First-principles data

| formula | symmetry | system | functional | remark | result |
|---|---|---|---|---|---|
| α-cristobalite SiO2(101) with 4.9 Cl per nm² | - | HfCl4 adsorbed, 1.63 nm² cell, gas at 10 Pa | transition-state theory on optB88-vdW//r2SCAN+rVV10 | not checked against measurements | log10 of the fractional coverage of physisorbed or chemisorbed intact molecules in equilibrium with the gas at 250 °C, not counting reactions -8.8 |
| low-density amorphous structure of InGaZnO4 at 5.24 grams per cubic centimetre | - | O atom (bonded to 1 In and 2 Ga; 3.10 Å from the defect) at interstitial H (charge +1; as a hydroxyl; nearest metals Ga at 2.4 Å, Ga at 2.5 Å, Ga at 2.5 Å, Ga at 2.6 Å and Zn at 2.8 Å) | LAK on r2SCAN geometries | such values missed their lab check; a learned potential made the glass; the sign means little, as η is near 1 | ¹⁷O quadrupolar coupling constant C_Q -3.95 MHz |
| OH-terminated amorphous HfO2 (6.7 OH nm⁻²) | - | reaction O-H* + Hf(NMe2)4 → O-Hf(NMe2)3* + HNMe2 (Hf(NMe2)4 = tetrakis(dimethylamido)hafnium) at a full inhibitor layer of 2,2,6,6-tetramethyl-3,5-heptanedione (enol) (bound by Hthd + OH* → C11H19O2* + H2O; 1.7 per nm²), 1.19 nm² cell, gas at 10 Pa | transition-state theory on HSE06-D3(BJ)//r2SCAN+rVV10 | not checked against measurements; a surface atom is drawn up, over an unknown barrier; an unconfirmed saddle; one patch of a glass that a learned potential made; with estimated vibrations | log10(r_net / s⁻¹) per site at 150 °C, competing reactions neglected -20.6; log10(r_net / s⁻¹) per site at 250 °C, competing reactions neglected -17.7; log10(r_net / s⁻¹) per site at 350 °C, competing reactions neglected -15.7 |
| V_O near the a-HfO2/a-Al2O3 interface | - | 0.3 Å into the amorphous Al2O3 from interface 2, at a site bonded to 1 Al + 2 Hf, Fermi level at the VBM of amorphous HfO2, against O2 molecules | HISS | one site in one model; not checked against measurements | E_form(q = +1) 2.70 eV; E_form(q = 0) 6.62 eV |
| adsorbate-free Mo(110) | - | Cl atom (in Cl3W; bonded to W, and to 2 Mo of the surface; Cl-W 2.44 Å, Cl-surface Mo 2.60 to 2.65 Å) of the adsorbed product of the step WCl4* → WCl3* + Cl* (earlier: WCl5 dissociates at its bond to Cl), coverage 0.89 per nm² | PBEsol ΔSCF on r2SCAN+rVV10 geometries | its lab check passed, but had no case like this; the product may have lower forms | Cl 2p3/2 core-level binding energy relative to E_F (calibrated against one experimental peak) 199.75 eV |
| 3C-SiC | F-43m | Ni on Si's site, net spin 2 μB at charge 0 and 3 μB at charge -1 | HSE06 | such energies were too low in their lab check | classical (Franck-Condon) emission energy for radiative electron capture at charge 0 1.02 eV; vertical photoionisation energy for electron release from charge state -1 1.56 eV; vertical emission energy for radiative capture of a hole by the defect in charge state -1 0.67 eV; vertical optical ionization energy, hole to the valence band, initial charge state 0 1.20 eV |
| bare Ru(0001) | - | full inhibitor layer of methoxytrimethylsilane (bound by SiMe3(OMe) → SiC4H11O* + ½ H2), 1.57 nm² cell, 2.5 molecules per nm² | r2SCAN+rVV10 | this method missed its lab check on layers' densities and losses; a molecule has in effect broken | average ΔE of reaction per molecule -1.21 eV; re-adsorption reaction energy of the least strongly bound molecule -0.82 eV |